According to HSE, a Si atom occupying an As lattice site complexed with a Ga-on-As antisite in zinc-blende GaAs [No. 216] (energetically preferred configuration in each charge state) (remark: the spin is unsure; a charge isn't stable at this strain) has a change in formation energy at -2% biaxial strain in the (001) plane in the most favourable orientation (charge +1, Fermi level at the valence band top) of 43 meV and a change in formation energy at +2% biaxial strain in the (001) plane in the most favourable orientation (charge +1, Fermi level at the valence band top) of -21 meV.